Relaxed structures from a DFT study of La on Sr's site next to a vacancy of O in SrTiO3 (I4/mcm); on the O site with 2 Ti at 1.96 Å and 4 Sr at 2.67 to 2.85 Å

They can include metastable forms, forms that only their symmetry keeps from distorting, and reference structures, such as a clean host or a free molecule. Many lattices were held, and may come from another functional. Learned potentials proposed many of the starting structures, and made any amorphous part.

A supercell with the defect (1 La, 77 O, 25 Sr and 26 Ti atoms, charge +3), relaxed in r2SCAN:
129
Lattice="11.0356 -5.5178 0 8.2767 8.2767 3.913 -2.7588 2.759 11.7386" pbc="T T T"
O 8.288 -2.747 1.943
O 5.481 -0.032 1.94
O 11.016 -0.015 1.946
Sr 5.538 2.72 1.939
Sr 11.01 -2.706 1.986
Sr 2.822 -0.02 1.991
Sr 8.281 -0.003 1.974
O 2.822 2.815 1.952
O 1.333 1.374 3.72
O 9.63 -4.171 3.889
Ti 8.282 -2.746 3.944
O 4.163 -1.403 3.934
O 9.694 -1.412 3.91
O 12.447 -1.363 3.893
O 6.941 -1.323 3.898
Ti 5.53 0.008 3.94
Ti 11.045 -0.012 3.948
O 4.095 1.346 3.903
O 9.623 1.35 3.912
O 12.433 1.375 3.891
O 15.297 1.431 3.902
O 6.832 1.48 3.853
Ti 2.683 2.672 3.926
Ti 8.306 2.752 3.924
Ti 13.81 2.772 3.945
O 12.434 4.166 3.906
O 15.15 4.154 3.916
O 7.048 4.373 3.918
Ti 5.408 5.399 3.933
Ti 11.046 5.498 3.92
O 9.426 6.743 3.927
O 4.191 4.104 4.005
O 9.716 4.074 3.978
O 2.659 2.67 5.832
O 8.231 2.77 5.846
O 11.029 5.564 5.845
O 5.763 5.725 5.786
O 8.069 8.029 5.787
Sr 11.017 -2.757 5.909
O 8.286 -2.745 5.871
Sr 2.768 -0.023 5.904
O 5.555 0.018 5.855
Sr 8.292 -0.006 5.901
O 11.033 -0.012 5.871
Sr 13.734 0.004 5.909
Sr 5.524 2.693 5.912
Sr 11.055 2.746 5.892
O 13.782 2.74 5.86
Sr 16.498 2.812 5.937
La 8.327 5.463 5.94
Sr 13.803 5.524 5.893
O 4.136 4.164 7.631
O 9.609 4.182 7.727
O 6.884 -1.4 7.834
O 4.156 1.398 7.796
O 6.912 1.367 7.84
O 9.668 1.398 7.807
O 12.428 1.354 7.837
O 15.196 1.397 7.798
Ti 2.766 2.752 7.834
O 1.362 4.122 7.82
O 6.891 4.141 7.754
O 12.377 4.109 7.804
O 15.138 4.178 7.818
O 9.655 6.904 7.756
Ti 8.283 -2.757 7.855
O 9.626 -1.379 7.889
Ti 5.518 -0.005 7.851
Ti 11.048 0.006 7.873
O 1.395 1.363 7.889
Ti 8.277 2.738 7.859
Ti 13.794 2.763 7.86
Ti 5.507 5.514 7.852
Ti 11.064 5.522 7.86
O 6.937 6.851 7.94
Ti 8.239 8.248 7.86
O 5.448 5.435 9.747
O 8.353 8.34 9.75
O 8.169 -2.885 9.835
Sr 2.758 0.004 9.799
O 5.498 -0.017 9.769
Sr 8.274 0.04 9.781
O 11.026 -0.001 9.797
Sr 5.518 2.741 9.811
Sr 0.058 2.77 9.759
O 2.821 2.818 9.751
O 8.293 2.785 9.762
Sr 11.049 2.774 9.808
O 13.792 2.756 9.777
Sr 2.773 5.527 9.802
Sr 8.28 5.502 9.818
O 10.994 5.491 9.762
Sr 13.809 5.529 9.801
Sr 5.52 8.281 9.8
O 6.882 6.9 11.635
O 6.833 -1.521 11.727
O 6.904 1.334 11.698
O 9.64 1.349 11.732
O 1.291 1.436 11.661
O 4.109 1.357 11.722
O 6.895 4.124 11.722
O 15.19 4.123 11.68
O 1.401 4.173 11.724
O 12.431 4.152 11.734
O 4.119 6.878 11.731
O 9.636 6.876 11.726
O 12.397 6.908 11.696
O 6.91 9.666 11.728
Ti 8.388 -2.655 11.754
O 9.679 -1.429 11.81
Ti 5.504 -0.009 11.763
Ti 11.113 0.074 11.779
O 12.413 1.424 11.759
Ti 2.767 2.766 11.758
Ti 8.28 2.754 11.769
Ti 13.839 2.799 11.762
O 4.146 4.121 11.788
O 9.667 4.109 11.753
Ti 5.526 5.505 11.755
Ti 11.03 5.514 11.766
Ti 8.291 8.274 11.758
Sr 13.742 5.576 13.646
Sr 5.575 8.227 13.628
Sr 11.002 2.783 13.698
O 13.897 2.857 13.742
Sr 8.295 5.503 13.718
O 11.042 5.524 13.685
O 5.557 5.557 13.68
O 8.223 8.231 13.68
